DFT results

transition-state theory on rev-vdW-DF2//r²SCAN+rVV10 predicts that Mo(CO)6 adsorbed on a full inhibitor layer of methanesulfonic acid (bound by MeSO3H + NH2* → CH3SO3* + NH3; 3.4 per nm²), less one molecule per cell, on amorphous Si$_{3}$N$_{4}$, surface groups: 4.3 NH$_{2}$/nm² + 4.3 NH/nm² (lateral cell area: 1.16 nm²) (remark: not checked against measurements; one patch of a glass that a learned potential made; the slab has a lower form; with estimated vibrations) has an activation energy of non-dissociative desorption at 250 °C (Arrhenius) of 0.47 eV, a log10 of the first-order rate constant for molecular desorption in s⁻¹ at 150 °C of 10.8, a log10 of the first-order rate constant for molecular desorption in s⁻¹ at 250 °C of 11.9 and a log10 of the first-order rate constant for molecular desorption in s⁻¹ at 350 °C of 12.6. rev-vdW-DF2//r²SCAN+rVV10 gives an inhibitor layer of hexafluoroacetylacetone (enol) (bound by Hhfac + OH* → C5HO2F6* + H2O) on SiOCH model surface of methylated a-SiO$_{2}$ (2.8 Si-CH$_{3}$/nm², 1.4 OH/nm²) (lateral cell area: 1.45 nm²) (remark: r2SCAN+rVV10 missed its lab check on layers' densities and losses; another form might fill its gaps; one patch of a glass that a learned potential made; the slab may have a lower form; this layer may not form) a saturation coverage, until sites run out or further molecules gain over 0.6 eV less than the first of 0.7 molecules per nm². rev-vdW-DF2 on r²SCAN+rVV10 geometries gives the reaction Si-N + HBr → Si-Br + H-N of one molecule with one Si-N bond in a-SiCN:H (39 at.% H, Si$_{36}$N$_{22}$C$_{28}$H$_{54}$) (attack at Si 4-fold coordinated by N, leaving N 3-fold coordinated by Si at 112° and 127° to the reacting bond, one 1.79 Å bond chosen for low product energy) (remark: the same calculation in r2SCAN+rVV10 missed its lab check on reaction energies; the glass is a bond-switching model) a reaction energy relative to the gas-phase molecule and the pristine glass (negative = exothermic) of -1.45 eV. r²SCAN+rVV10 predicts that Si-substituted Pca2₁ ZrO$_{2}$, 6.25% of cation sites ((111) layer under equibiaxial strain of -1%, one Zr$_{30}$Si$_{2}$O$_{64}$ special quasi-random cell, domain-wall-free switching through Pbcm with oxygen displaced across the cation layers) has an anion switching displacement relative to the cations (mean) of 0.819 angstrom and an effective anion charge averaged over the switching path of -2.02 e. RPBE//r²SCAN+rVV10 gives the reaction SiH4(g) + H* → SiH3* + H2(g) (exchange with a surface group; the molecule's Si atom gives one of its own H atoms to the leaving group, and takes the surface's) at a surface Ge atom on Ge(001) surface with a 2×1 surface unit cell and H termination (2.56 nm² slab cell) (remark: not checked against measurements) an activation barrier from the adsorbed state of 2.21 eV, a ΔE$_{TS}$ with reactants at infinite separation as reference of 2.38 eV, a barrier for the back reaction of the adsorbed products of 2.42 eV and an overall energy barrier including desorption (largest rise from any state to a later one) of 2.38 eV. r²SCAN+rVV10 predicts that the 180° DW on (10-10) in wurtzite-type GaN (zigzag 180° wall with IDB* atomic structure, +5% biaxial strain ⊥ P$_{s}$) has a l$_{av}$(Ga), domain interior of 1.995 angstrom, a mean Ga bond length at the domain wall of 1.994 angstrom and a mean bond length l$_{av}$ of Ga at the top of the barrier to domain-wall motion of 2.012 angstrom. rev-vdW-DF2//PBE0-D3(BJ) predicts that the gas-phase reaction Al(MeCp)(CH3)2 → AlH(CH3)2 + cyclo[C(CH2)CHCHCHCH] (remark: the same calculation in ωB97M-V missed its lab check) has a molar reaction enthalpy at 298 K of 176.3 kJ mol⁻¹. rev-vdW-DF2 on r²SCAN+rVV10 geometries gives the reaction C=C + H2O → C(OH)-CH of one molecule with one C=C bond in a-C:H (36 at.% H, C$_{96}$H$_{54}$) (at one 1.37 Å bond picked for a low product, with the attacked C bonded to 1 H and 2 C, and the double bond's other C to 3 C at angles of 108° and 127° to the bond) (remark: the same calculation in r2SCAN+rVV10 missed its lab check on reaction energies; the glass is a bond-switching model) a reaction energy relative to the gas-phase molecule and the pristine glass (negative = exothermic) of -0.76 eV.